First-principles data

compound & space group & system & functional & remark & result \\
\hline
Ga2AlAs3 & P3m1 & neutral Al-on-Ga antisite (site 2 of 2), 24-atom cell, from the pure elements & DFT-PBE & - & ΔEf -0.27 eV \\
tetragonal Al4Sr & I4/mmm, No. 139 & Y on the Sr site, 1/5 substitution & optB88-vdW & - & near-Fermi-level density of states (DOS, window half-width ≈ 0.4 eV) 0.336 states/eV per atom \\
monoclinic zirconium titanate (ZrTiO4) & P2_1, No. 4 & (100) slab, 14.5 Å thick film & DFT (LDA) & - & average nearest-neighbor distance ⟨dNN⟩ 1.944 Å; distance between the top and bottom atomic planes of the slab 13.85 Å; smallest interatomic separation 1.774 Å \\
trigonal ZnMnSe2(11-20) surface & P3m1, No. 156 & 8.1 Å thick film & DFT-PBEsol & - & average nearest-neighbor distance ⟨dNN⟩ 2.417 Å; distance between the top and bottom atomic planes of the slab 6.567 Å; smallest interatomic separation 2.364 Å \\
orthorhombic LiCs2Cl3 & Cmcm, No. 63 & - & DFT-PBE & - & average volume per atom 33.0 Å3/atom \\
orthorhombic dicalcium stannide (Ca2Sn) & Pnma, No. 62 & (001) slab, 9.6 Å thick film & optB88-vdW & doubtful: it includes the strain energy of another functional's geometry & surface energy σ 1.01 J/m^2 \\
tetragonal niobium arsenide (NbAs) & I4_1md, No. 109 & (100) slab, 6.9 Å thick film & DFT (LDA) & doubtful: it includes the strain energy of another functional's geometry & surface energy σ 2.57 J/m^2 \\
monoclinic AlGa3As4 & Cm, No. 8 & - & MACE-MPA-0 (machine-learned potential) & - & average volume per atom 23.6 Å3/atom \\
hexagonal Zn2Ni3O8 & P6_3mc, No. 186 & neutral Zn-site vacancy (4-fold site), pure-element reservoirs, 26-atom supercell & DFT-r2SCAN & - & ΔEf 5.53 eV \\
trigonal SnSi5 & P3m1, No. 156 & - & DFT-PBE & doubtful: the gap is so narrow that the bands may be crossed or inverted & calculated minimum direct band gap 0.353 eV \\
MnMgGe & - & (001) surface slab, thickness: approx. 13 Å & DFT-PBE & - & total magnetic moment per atom 0.67 μB/atom \\
trigonal GaInSb2(11-20) surface & P3m1, No. 156 & 4.4 Å thick film & DFT-PBEsol & - & E_vac − E_VBM 5.09 eV \\